Calculated properties

[LAK] an N vacancy in a stack of orthorhombic Hf0.5Zr0.5O2 between TiN(111) electrodes, 3.5 Å inside the electrode from interface 1, at a site bonded to 6 Ti, 6.3×10¹³ per cm² (remark: one site in one model; not checked against measurements): E_f(E_F,electrode) relative to molecular N2 = 2.94 eV
[HSE06] Al_Ti in the TiN(001)/m-HfO2(010)/TiN(001) stack with 3.7 excess O per nm², in the electrode's outer plane at interface 1, at a site bonded to 5 N + 1 O, 9.4×10¹³ per cm² (remark: one site in one model; a hybrid's energy for a metal is a doubtful reference; not checked against measurements): formation energy at the Fermi level of the electrode, with fcc Al and hcp Ti as reservoirs = 1.41 eV
[LAK] V_O defect in a stack of m-ZrO2(010) sandwiched between TiN(001) electrodes, with added O at an areal density of 5.5 nm⁻², 6.7 Å from the electrode's outer plane at interface 2, in the monoclinic ZrO2, at a site bonded to 3 Zr, 9.2×10¹³ per cm² (remark: one site in one model; a lone defect's would differ; not checked against measurements): E_f(E_F,electrode) relative to molecular O2 = 5.70 eV, scavenging reaction energy, this site's O to an inner N site of the electrode with the N pushed interface-ward or into the interface, negative if favorable = 5.01 eV, energy cost of moving oxygen from this site into an existing nitrogen vacancy in the electrode (negative when favourable) = 0.97 eV, segregation energy of this site's O to the nearer interface (negative = segregation favored) = 3.75 eV
[HSE06] an O vacancy in a stack of monoclinic HfO2(010) between W(110) electrodes, 4.4 Å from the electrode's outer plane at interface 2, in the monoclinic HfO2, at a site bonded to 3 Hf, 9.4×10¹³ per cm² (remark: one site in one model; only metastable here; not checked against measurements): E_f(E_F,electrode) relative to molecular O2 = 6.15 eV, ΔE_scav for O from this site to an interstitial position in the bulk-like part of the electrode (< 0 favourable) = 6.80 eV, segregation energy of this site's O to the nearer interface (negative = segregation favored) = 2.06 eV
[r²SCAN] silicon on hafnium's site in a stack of monoclinic HfO2(010) sandwiched between Mo(110) electrodes, 2.9 Å from the electrode's outer plane at interface 1, at a site bonded to 1 Mo + 5 O, 9.4×10¹³ per cm² (remark: one site in one model; includes another atom's leaving its site; not checked against measurements): formation energy E_f with E_F set by the electrode (Si and hcp Hf references) = 3.27 eV
[HSE06] O_i in an amorphous-Al2O3 stack bounded by W(110) electrodes, with 6.2 more O atoms per nm², 1.3 Å from the electrode's outer plane at interface 2, 8.8×10¹³ per cm² (remark: one site in one model; not checked against measurements): E_f(E_F,electrode) relative to molecular O2 = -3.89 eV
[LAK] O interstitial in an amorphous Al2O3 stack between TaN(001) electrodes with 4.8 nm⁻² excess O, 1.7 Å from the electrode's outer plane at interface 1, 8.0×10¹³ per cm² (remark: one site in one model; not checked against measurements): E_f(E_F,electrode) relative to molecular O2 = -2.96 eV
[r²SCAN] C on O's site in a stack of amorphous SiO2 between TiN(001) electrodes with 1.7 more O per nm², 2.7 Å from the electrode's outer plane at interface 1, at a site bonded to 2 Si + 1 Ti, 8.6×10¹³ per cm² (remark: one site in one model; the defect moves or rebonds away from this site; includes another atom's leaving its site; not checked against measurements): ΔE_f at the electrode Fermi energy (reference states: graphite, O2 molecule) = 6.32 eV
[HSE06] oxygen vacancy in an O-excess (6.2 nm⁻²) stack of amorphous Al2O3 between Mo(110) electrodes, 9.6 Å from the electrode's outer plane at interface 2, in the amorphous Al2O3, at a site bonded to 3 Al, 8.9×10¹³ per cm² (remark: one site in one model; includes a wider rearrangement of the stack; not checked against measurements): E_f(E_F,electrode) relative to molecular O2 = 5.89 eV, ΔE_scav for O from this site to an interstitial position in the bulk-like part of the electrode (< 0 favourable) = 5.20 eV, segregation energy of this site's O to the nearer interface (negative = segregation favored) = 1.99 eV
[PBEsol] interstitial O atom in a symmetric Pt(111)/amorphous SiO2/Pt(111) structure, 2.0 Å from the electrode's outer plane at interface 1, 9.9×10¹³ per cm² (remark: one site in one model; not checked against measurements): E_f(E_F,electrode) relative to molecular O2 = -1.66 eV
[HSE06] Al on W's site in a stack of orthorhombic Hf0.5Zr0.5O2 between W(001) electrodes with 6.0 more O per nm², in the electrode's outer plane at interface 1, at a site bonded to 2 O + 6 W, 7.5×10¹³ per cm² (remark: one site in one model; far spins add noise; a hybrid's energy for a metal is a doubtful reference; not checked against measurements): formation energy at the electrode's Fermi level (against fcc Al and bcc W) = -1.37 eV
[r²SCAN] fluorine on oxygen's site in a stack of monoclinic HfO2(010) sandwiched between Pt(111) electrodes, 9.7 Å from the electrode's outer plane at interface 1, in the monoclinic HfO2, at a site bonded to 3 Hf, 9.4×10¹³ per cm² (remark: one site in one model; not checked against measurements): defect formation energy at the electrode Fermi level, referenced to F2 and O2 molecules = -0.44 eV
[r²SCAN] Nb substituting for Hf in amorphous HfO2 sandwiched between Ru(0001) electrodes, 2.5 Å from the electrode's outer plane at interface 1, at a site bonded to 5 O + 3 Ru, 10.5×10¹³ per cm² (remark: one site in one model; not checked against measurements): formation energy at the electrode's Fermi level (against bcc Nb and hcp Hf) = 2.40 eV
[PBEsol] C substituting for O in amorphous Al2O3 sandwiched between Ru(0001) electrodes, 1.3 Å from the electrode's outer plane at interface 1, at a site bonded to 2 Al + 1 Ru, 10.5×10¹³ per cm² (remark: one site in one model; the defect moves or rebonds away from this site; not checked against measurements): ΔE_f at the electrode Fermi energy (reference states: graphite, O2 molecule) = 3.51 eV
[LAK] oxygen vacancy defect in an amorphous HfO2 capacitor with top and bottom TaN(001) electrodes and 4.8 more oxygen atoms per nm², 2.0 Å from the electrode's outer plane at interface 2, at a site bonded to 2 Hf + 1 Ta, 8.0×10¹³ per cm² (remark: one site in one model; the defect moves or rebonds away from this site; not checked against measurements): E_f(E_F,electrode) relative to molecular O2 = 4.82 eV, energy cost of moving oxygen from this site into an existing nitrogen vacancy in the electrode (negative when favourable) = 3.18 eV, segregation energy of this site's O to the nearer interface (negative = segregation favored) = 1.93 eV
[PBEsol] O vacancy in a stack of amorphous Ta2O5 sandwiched between TiN(001) electrodes, 2.1 Å from the electrode's outer plane at interface 2, at a site bonded to 2 Ta + 1 Ti, 8.6×10¹³ per cm² (remark: one site in one model; not checked against measurements): E_f(E_F,electrode) relative to molecular O2 = 5.87 eV, scavenging reaction energy, this site's O to an inner N site of the electrode with the N pushed interface-ward or into the interface, negative if favorable = 6.30 eV, energy cost of moving oxygen from this site into an existing nitrogen vacancy in the electrode (negative when favourable) = 1.50 eV, segregation energy of this site's O to the nearer interface (negative = segregation favored) = 3.19 eV